[PBEsol] Al2 Ge1 Mg1 O6 (C2/c), (001) surface, 10.0-Å-thick slab: specific surface energy = 1.1 J m⁻²
[r2SCAN] Al1 Cu4 Ni2 (R3m), (11-20) surface, 5.1-Å-thick slab: specific surface energy = 1.8 J m⁻²
[HSE06] KRh2As2 (I4/mmm), (101) surface, 11.4 Å film (remark: doubtful: it includes the strain energy of another functional's geometry): specific surface energy = 0.9 J m⁻²
[r2SCAN] Nb1 Si4 Ti1 (C2/m), (100) surface, 20.4-Å-thick slab: specific surface energy = 1.6 J m⁻²
[HSEsol] Cs2 Pt3 Te4 (Fmmm), (110) surface, 12.1-Å-thick slab (remark: doubtful: it includes the strain energy of another functional's geometry): specific surface energy = 0.8 J m⁻²
[r2SCAN] Al3 Zn1 (P4/mmm), (110) surface, 10.0-Å-thick slab: specific surface energy = 1.0 J m⁻²
[PET-OMat-S (machine-learned potential)] Mg1 Se2 Zn1 (I-42d), (110) surface, 4.1-Å-thick slab: specific surface energy = 0.3 J m⁻²
[MACE-MPA-0 (machine-learned potential)] Ag1 Al1 Mg6 (I4/mmm), (100) surface, 11.2-Å-thick slab: specific surface energy = 0.7 J m⁻²
[HSE06] Al2 Cu1 Pd6 (Fmmm), (001) surface, 18.2-Å-thick slab (remark: doubtful: it includes the strain energy of another functional's geometry): specific surface energy = 1.5 J m⁻²
[MACE-MPA-0 (machine-learned potential)] HfN (P63/mmc), (10-10) surface, 10.8 Å film: specific surface energy = 1.8 J m⁻²
[PET-OMat-S (machine-learned potential)] PtCu6 (I4/mmm), (101) surface, 8.0 Å film: specific surface energy = 1.7 J m⁻²
[SevenNet-l3i5 (machine-learned potential)] Hf3Ge2 (P4/mbm), (101) surface, 4.9 Å film: specific surface energy = 1.8 J m⁻²
[PBEsol] Ag2 Al1 B1 Se4 (I-4), (100) surface, 14.4-Å-thick slab: specific surface energy = 0.6 J m⁻²
[SevenNet-l3i5 (machine-learned potential)] PtSbAs (P21/c), (001) surface, 9.4 Å film: specific surface energy = 0.6 J m⁻²
[r2SCAN] Ge6 Mo1 Zr2 (C222), (001) surface, 20.6-Å-thick slab: specific surface energy = 1.5 J m⁻²
[PBEsol] Hg1 S1 (P4_2/mnm), (001) surface, 12.5-Å-thick slab: specific surface energy = 0.3 J m⁻²
[HSE06] Ag2 Al2 Ba1 (P4/nmm), (100) surface, 4.6-Å-thick slab (remark: doubtful: it includes the strain energy of another functional's geometry): specific surface energy = 0.7 J m⁻²
[r²SCAN+rVV10] RuPt2Ni2Al5 (P4mm), (110) surface, 8.5 Å film: specific surface energy = 1.8 J m⁻²
[r2SCAN] dittmarite-type KH2NiPO5, (100) surface, 8.3-Å-thick slab: specific surface energy = 0.6 J m⁻²
[r2SCAN] Ba1 Bi2 In3 (C2/m), (001) surface, 7.9-Å-thick slab: specific surface energy = 0.3 J m⁻²
[SevenNet-l3i5 (machine-learned potential)] Ba1 Fe2 Se4 (I4/m), (101) surface, 4.3-Å-thick slab (remark: not the ground state): specific surface energy = 0.2 J m⁻²
[r2SCAN] stannite Ag2CdGeSe4, (100) surface, 5.9-Å-thick slab: specific surface energy = 0.5 J m⁻²
[r2SCAN] Fe1 Ni8 Pt2 (C2/m), (100) surface, 18.5-Å-thick slab: specific surface energy = 2.3 J m⁻²
[r2SCAN] MgRh2Zn3 (P21/m), (010) surface, 8.1 Å film: specific surface energy = 1.6 J m⁻²